Calculated properties

Calculations on a Si vacancy plus 3 H atoms near the interface of Si4O5N2 on an Si(001) substrate (Si side of interface 1, d = 1.0 Å) with HISS (remark: one site in one model; one charge is only metastable; the same calculation in HSE06 missed its lab check) yield a (+2/+1) charge transition level above the Si VBM of -0.90 eV.
Calculations on the post-reaction complex of the ligand exchange Mo(CH2CHCH2)4 + AlH3 → MoH(CH2CHCH2)3 + AlH2(CH2CHCH2) in the gas phase (total electron spin 0) with ωB97X-D3(BJ) yield a relative entropy at 298 K and 1 bar (vs. separated reactants) of -117.0 J/(mol K), a length of the additional Mo-Al bond between the two reactants of 2.67 Å, a Mayer bond order (MBO) of the additional Mo–Al bond linking the reactants of 0.46, a length of the additional Mo-H bond between the two reactants of 1.83 Å, a Mayer bond order (MBO) of the additional Mo–H bond linking the reactants of 0.42 and a Hirshfeld fragment charge (first reactant) of -0.01 e.
Calculations on B on Ga's site next to Ca on Ga's site in wurtzite GaN in P63mc (charge -1, Cs symmetry, local vibrational mode: the 2nd highest of 8 found about its light atoms) with HSE06 at r2SCAN's lattice (remark: the structure may be metastable in r2SCAN) yield a harmonic vibrational frequency of 915 cm-1.
With r2SCAN+rVV10 + harmonic transition-state theory on rescaled rev-vdW-DF2 geometries and vibrations, we obtain for H out-diffusion at Si-terminated ZrSi2(021) (axes c < a < b, the most weakly bound atom of an adsorbed layer of 9.8 H atoms/nm² (6 per cell), with the others left on the surface, from its most stable site up to 2.58 Å deep to that on the surface, no tunneling) (remark: not checked against measurements) a rate constant at 200 °C expressed as log₁₀(k/s⁻¹) of 10.7, a rate constant at 300 °C expressed as log₁₀(k/s⁻¹) of 11.1 and a rate constant at 400 °C expressed as log₁₀(k/s⁻¹) of 11.5.